Calculations on the 8-formula-unit perovskite SrZrO3 cell containing 2 La in place of Sr and 1 vacant Sr site (most stable configuration found, stress-free, Pm symmetry) with r2SCAN+rVV10 (remark: not checked against measurements) yield an average bond length dav of La of 2.588 Å, a shortest nearest-neighbour bond length at La sites of 2.434 Å, an effective number of nearest neighbors around La of 8.2, a largest deviation of La from its ideal lattice site of 0.24 Å, an average bond length dav of Sr of 2.659 Å and a shortest nearest-neighbour bond length at Sr sites of 2.474 Å.